compound & case & method & remark & result \\
\hline
amorphous indium gallium zinc oxide with an atomic ratio of In:Ga:Zn = 5:1:3 & O atom (neighbours Ga at 1.94 Å (which has 5 O), In at 2.07 Å (5 O), In at 2.09 Å (5 O); 2.44 Å from the defect) at interstitial H (charge -1; as H on metal; nearest metals In at 1.8 Å, In at 2.3 Å, In at 2.4 Å, Zn at 2.7 Å and In at 3.4 Å) & HSE06 ΔSCF on r2SCAN geometries & not checked against measurements; a learned potential made the glass; usually not the lowest form at this charge; includes a lasting rearrangement of the glass; without the cell's charged background, about 0.2 eV higher per unit of positive charge & XPS chemical shift ΔE_b of the O 1s level relative to its mean in the defect-free film -0.80 eV \\
pristine Ru(0001) & C atom (in C14H17Ru; bonded to 3 C and Ru; C-C 1.43 to 1.50 Å, C-Ru 2.17 Å) of the adsorbed product of the step Ru(EtCp)2 → C14H17Ru* + H* (Ru(EtCp)2 dissociates at a C-H bond of an ethyl's CH3), coverage 0.99 per nm² & r2SCAN ΔSCF on r2SCAN+rVV10 geometries & not checked against measurements; the product may have lower forms; the hole is probably overscreened in this small cell; a charge-transfer final state, so the main line may lie higher & core-level C 1s binding-energy shift (relative to C bonded to 3 C and Ru in gaseous Ru(EtCp)2, after adding the adsorbate-free surface's work function) 0.59 eV; final-state (screening) part of the C 1s shift (relative to C bonded to 3 C and Ru in gaseous Ru(EtCp)2, after adding the adsorbate-free surface's work function) -1.62 eV \\
gas-phase reaction Te(tBu)2 + NH3 → Te(tBu)(NH2) + isobutane & - & transition-state theory on CCSD(T)//PBE0-D3(BJ) & not checked against measurements; the barrier from the reactants' complex may be much higher & log10 of the rate per molecule in s⁻¹ at a co-reactant partial pressure of 100 Pa and 200 °C -24.5; log10 of the rate per molecule in s⁻¹ at a co-reactant partial pressure of 100 Pa and 300 °C -19.8; log10 of the rate per molecule in s⁻¹ at a co-reactant partial pressure of 100 Pa and 400 °C -16.4 \\
reduced-density amorphous InGaZnO4 (ρ = 4.75 g cm⁻³) & O atom (bonded to 1 In, 1 Ga and 1 Zn at 1.83 to 2.08 Å), defect-free, quenched sample 4 & LAK on r2SCAN geometries & such values missed their lab check; a learned potential made the glass & ¹⁷O C_Q -4.34 MHz \\
amorphous indium gallium zinc oxide with an atomic ratio of In:Ga:Zn = 1:2:1 & O atom (bonded to 1 In and 2 Ga; 2.99 Å from the defect) at an O vacancy (charge 0; the missing O was bonded to 3 In and 1 Ga; nearest metals In at 1.3 Å, Ga at 2.0 Å, In at 2.4 Å, In at 2.5 Å and Zn at 3.1 Å) & HSE06 on r2SCAN geometries & such values missed their lab check; a learned potential made the glass & ¹⁷O C_Q 5.74 MHz \\
clean Si(001)-2×1 with a single C atom at the nearest non-bonded equivalent surface site & reaction GeH4(g) → GeH3* + H* (dissociative adsorption) at the two atoms of one dimer (bare Si and bare Si), 2.36 nm² cell & transition-state theory on rev-vdW-DF2//r2SCAN+rVV10 & r2SCAN+rVV10 missed its lab check on barriers & log₁₀ of the first-order rate constant for reaction from the adsorbed state, in s⁻¹, at 800 °C 10.8; log₁₀ of the first-order rate constant for reaction from the adsorbed state, in s⁻¹, at 1000 °C 11.0 \\
breakdown of RhH(PF3) already adsorbed on rhodium (111) into RhH* and PF3* & - & harmonic transition-state theory on r2SCAN+rVV10//rev-vdW-DF2 & the same calculation in rev-vdW-DF2 missed its lab check on barriers; a ligand is bound by another atom than usual; the slab's lower magnetic state isn't used & base-10 logarithm of the forward reaction rate constant in s⁻¹ at 200 °C 11.0; base-10 logarithm of the forward reaction rate constant in s⁻¹ at 300 °C 11.4; base-10 logarithm of the forward reaction rate constant in s⁻¹ at 400 °C 11.7 \\
surface reaction CH3CO* → CH2CO* + H* on the Si-terminated IrSi(011) surface (axes b < a < c) & - & r2SCAN+rVV10//rev-vdW-DF2 & the same calculation in rev-vdW-DF2 missed its lab check & activation energy (E_a) relative to the adsorbed reactant state 1.05 eV \\
ethylenediamine adsorbed on bare Cu(111) & coverage 1.14 per nm², intact & r2SCAN+rVV10 & - & min. d(N–Cu), adsorbate N to surface Cu 2.11 Å; largest change in C-N bond length on adsorption 0.014 Å \\
gas-phase oxidative addition of H2O to Rh(CH2CHCH2)(CO) to form RhH(CH2CHCH2)(OH)(CO) & - & transition-state theory with Eckart tunneling on ωB97M-V//ωB97X-D3(BJ) & this method missed its lab check on rates; may be far slower at low pressure & log10 of the per-collision reaction probability at 100 °C in the high-pressure limit -11.8; log10 of the per-collision reaction probability at 200 °C in the high-pressure limit -10.3; log10 of the per-collision reaction probability at 300 °C in the high-pressure limit -9.3; log10 of the per-collision reaction probability at 400 °C in the high-pressure limit -8.5 \\
hydroxylated α-Al2O3(0001), with 5.1 terminal OH and 5.1 bridging OH per nm² & reaction O-H* + HfCl4 → O-HfCl3* + HCl (first ligand exchange), 1.37 nm² cell & r2SCAN+rVV10 & this method missed its lab check on barriers; a higher saddle may lie on the way & transition-state energy relative to the separated reactants -0.62 eV; reverse barrier height measured from the adsorbed product state 0.21 eV \\
reaction between neutral C5H5N and the [Cu(H2O)4]⁺ cation in water that yields [Cu(C5H5N)(H2O)2]⁺ and releases 2 H2O & ligand, in any protonation state: pyridine & ωB97M-V/SMD//B3LYP-D4 with no outer waters & this method missed its lab check; the method's mean absolute error on like measurements is 8.1 log units & decadic logarithm of the complexation constant at 25 °C 5.4; standard Gibbs free energy change for the reaction at 25 °C -31.1 kJ mol⁻¹ \\
reaction TiCl* + H* → Ti* + HCl* on Si-terminated C54-TiSi2(111) & - & rev-vdW-DF2 & - & transition-state Ti–Cl bond length for the bond being broken 4.88 Å; d_TS(Cl-H), forming bond 1.44 Å; rigid-slab imaginary frequency at the first-order saddle point, given as a positive number 110 cm^-1; q_ads(TS), net Bader charge 0.71 e; zero-point vibrational energy correction to the forward reaction barrier -0.06 eV \\
monoclinic HfO2 & iron incorporated on the hafnium sublattice, net spin 5 μB at charge +1 and 4 μB at charge 0 & DD-r2SCAN & the spin is unsure; a lower electronic state was found; such values missed their lab check & effective harmonic phonon energy of the q = +1 potential energy curve in the +1/0 configuration coordinate diagram 27 meV; relaxation energy in charge state 0, from the equilibrium geometry of charge state +1 1.37 eV; Huang–Rhys factor on the q = 0 potential energy surface, starting from the q = +1 structure 41; effective harmonic phonon energy of the q = 0 potential energy curve in the +1/0 configuration coordinate diagram 29 meV; full width at half maximum of the emission band at 0 K for electron capture at charge +1 0.54 eV \\
unsupported 3-cation-layer ZrO2 (100) slab cleaved from the tetragonal P42/nmc phase & indexed on a 3.6 × 3.6 × 5.2 Å cell, bare & r2SCAN+rVV10 & not checked against measurements; the film left that phase as it relaxed, and what it became depends on the search & surface excess energy per unit area relative to the parent crystal, averaged over both sides 1.603 J/m²; energy with respect to the bulk monoclinic (P21/c) phase 1308.5 meV per cation; absolute electrostatic potential energy difference between the vacuum regions on either side of the slab 0.09 eV \\
Br_Si in MoSi2(112) (tetragonal phase, Si termination, depth 2.5 Å) & - & BEEF-vdW on rescaled rev-vdW-DF2 geometries & the same calculation in rev-vdW-DF2 missed its lab check on pure metals & substitutional formation energy E_f (μ_Br from gaseous HBr minus 1/2 H2, μ_Si from bulk solid Si) 3.89 eV; ΔE_seg (this site minus the equivalent site at 4.4 Å depth) -0.13 eV \\